Simulation summary

Calculations on ZnZr2Sc (space group #8) with r²SCAN yield an EFG Vzz (Sc) of -0.75 ×10²¹ V/m², a scandium electric field gradient (EFG) asymmetry parameter of 0.27, a magnitude of the Sc quadrupole coupling constant of 4.01 MHz, a maximum scandium nuclear quadrupole resonance (NQR) frequency of 0.853 MHz, an EFG Vzz (Zn) of -2.52 ×10²¹ V/m² and a zinc electric field gradient (EFG) asymmetry parameter of 0.46.
With r²SCAN, we obtain for Ag4Ca2Sr (space group #71) an EFG Vzz (Sr) of 1.06 ×10²¹ V/m², a strontium electric field gradient (EFG) asymmetry parameter of 0.12, a magnitude of the Sr quadrupole coupling constant of 7.82 MHz, a maximum strontium nuclear quadrupole resonance (NQR) frequency of 1.30 MHz, an EFG Vzz (Ca) of -0.41 ×10²¹ V/m² and a calcium electric field gradient (EFG) asymmetry parameter of 0.56.
Calculations on BiLuO4 (space group #13) with r²SCAN yield an EFG Vzz (Lu) of 6.86 ×10²¹ V/m², a lutetium electric field gradient (EFG) asymmetry parameter of 0.35, a magnitude of the Lu quadrupole coupling constant of 579 MHz, a maximum lutetium nuclear quadrupole resonance (NQR) frequency of 122 MHz, an EFG Vzz (Bi) of -22.2 ×10²¹ V/m² and a bismuth electric field gradient (EFG) asymmetry parameter of 0.01.
With r2SCAN+rVV10, we obtain for BaHfSe3 (space group C2221) an EFG Vzz (Ba) of 5.29 ×10²¹ V/m², a barium electric field gradient (EFG) asymmetry parameter of 0.00, a magnitude of the Ba quadrupole coupling constant of 30.2 MHz, a maximum barium nuclear quadrupole resonance (NQR) frequency of 15.1 MHz, an EFG Vzz (Hf) of -13.2 ×10²¹ V/m² and a hafnium electric field gradient (EFG) asymmetry parameter of 0.03.
With r2SCAN+U+rVV10, we obtain for Mn4Co2MgO12 (space group #5) an EFG Vzz (Mg) of -1.10 ×10²¹ V/m², a magnesium electric field gradient (EFG) asymmetry parameter of 0.36, a magnitude of the Mg quadrupole coupling constant of 5.29 MHz, a maximum magnesium nuclear quadrupole resonance (NQR) frequency of 1.55 MHz, an EFG Vzz (Co) of 3.61 ×10²¹ V/m² and a cobalt electric field gradient (EFG) asymmetry parameter of 0.76.
Calculations on Sc5CuTe8 (space group #216) with r2SCAN+rVV10 yield an EFG Vzz (Cu) of 0.00 ×10²¹ V/m².
With r²SCAN, we obtain for RbY3F10 (space group Fm-3m) an EFG Vzz (Rb) of 0.00 ×10²¹ V/m², an EFG Vzz (Y) of 3.43 ×10²¹ V/m² and an yttrium electric field gradient (EFG) asymmetry parameter of 0.00.
Calculations on ScKSe4 (space group #125) with r2SCAN+rVV10 yield an EFG Vzz (K) of -1.12 ×10²¹ V/m², a potassium electric field gradient (EFG) asymmetry parameter of 0.00, a magnitude of the K quadrupole coupling constant of 1.63 MHz, a maximum potassium nuclear quadrupole resonance (NQR) frequency of 0.814 MHz, an EFG Vzz (Sc) of 1.20 ×10²¹ V/m² and a scandium electric field gradient (EFG) asymmetry parameter of 0.00.